Calculated properties

compound & space group & measured & method & result \\
\hline
cubic La$_4$Ge$_3$ & I$\bar{4}$3d, cubic & - & DFT (r2SCAN) & net magnetic moment 0.0 μB/atom \\
orthorhombic Li$_2$PaSe$_3$ & Immm, orthorhombic & - & r2SCAN+rVV10 & bulk modulus 45 GPa \\
Hg3MnSe4 & Pmn21 & - & DFT (r2SCAN) & formation energy -0.4 eV/atom \\
LiMgPdSn-type MnFeCoGa & - & - & DFT (r2SCAN) & volume 12 Å³/atom \\
LuPaO4 & P4/mmm & - & DFT (r2SCAN) & net magnetic moment 0.0 μB/atom \\
Rb2HfBr6 & Fm-3m & - & DFT (PBE) & density 4.16 g/cm³; energy above competing phases -54 meV/atom; cohesive energy 3.45 eV/atom \\
Hf5Ir11Pd2Pt2 & P4/mmm & - & DFT (r2SCAN) & energy above competing phases -2 meV/atom \\
cubic ZrNb$_2$H$_4$ & Fd$\bar{3}$m, cubic & - & DFT (r2SCAN) & net magnetic moment 0.0 μB/atom \\
tetragonal YB$_2$C$_2$ & P4/mbm, tetragonal & - & DFT (r2SCAN) & formation energy -0.5 eV/atom \\
tetragonal rubidium cobalt trichloride & P4/mmm, tetragonal & - & r2SCAN linear response & magnon bandwidth by linear response 90 meV; Curie-Weiss temperature by linear response -469 K; magnon speed by linear response 41.9 km/s \\
Ba2LaNbO6 & C2/m & - & DFT (r2SCAN) & formation energy -3.3 eV/atom \\
monoclinic KCuMn$_2$O$_6$ & C2/m, monoclinic & - & r2SCAN+U & calculated least direct gap 1.70 eV \\
diamond cubic Si & Fd-3m & shear modulus = 66.6 GPa (isotropic aggregate from single-crystal elastic constants), Young's modulus = 160 GPa (300 K, nominal value) & DFT (r2SCAN) & shear modulus 68.5 GPa; Young's modulus 166 GPa \\
AgIn5Po8 & P-42m & - & r2SCAN+rVV10 & volume 38 Å³/atom \\
orthorhombic discandium trisulfide & Immm, orthorhombic & Sc2S3 (Fddd): cohesive energy = 5.71 eV per atom (heats of formation); Sc2S3 (orthorhombic, Fddd): density = 2.96 g/cm³ (powder, x-ray diffraction) & r2SCAN+rVV10 & density 2.91 g/cm³; energy above competing phases 17 meV/atom; cohesive energy 5.73 eV/atom \\
tetragonal Cs$_2$Na$_2$TeSe & P4mm, tetragonal & - & DFT (r2SCAN) & formation energy -1.3 eV/atom \\
triclinic Cs$_5$MnO$_4$ & P$\bar{1}$, triclinic & - & DFT (r2SCAN) & volume 29 Å³/atom \\
MoWCaO7 & P-1, no. 2 & - & DFT (r2SCAN) & net magnetic moment 0.0 μB/atom \\
cubic thallous hexafluorophosphate & Pa$\bar{3}$, cubic & - & DFT (r2SCAN) & net magnetic moment 0.0 μB/atom \\
CrTiBr6 & P-31c & - & r2SCAN+rVV10 & largest atomic moment 2.87 μB; magnetisation 0.00 T; lead of parallel spins over the best other order -6 meV per magnetic atom \\
hexagonal iron diboride & P6/mmm, hexagonal & - & DFT (r2SCAN) & largest atomic moment 3.04 μB; magnetisation 1.57 T; size of the spin polarisation at Fermi level 56 %; lead of parallel spins over the best other order 205 meV per magnetic atom \\
LiRuSe2 & Cm & - & DFT (r2SCAN) & density 5.62 g/cm³; energy above competing phases 212 meV/atom; cohesive energy 3.85 eV/atom; states at Fermi level 0.28 per eV per atom \\
BaAg2Te2 & I4/mmm & - & DFT (r2SCAN) & formation energy -0.9 eV/atom \\
Rb3TiCl2F4 & P4/mmm & - & r2SCAN+U & largest atomic moment 0.70 μB; magnetisation 0.00 T; lead of parallel spins over the best other order -25 meV per magnetic atom \\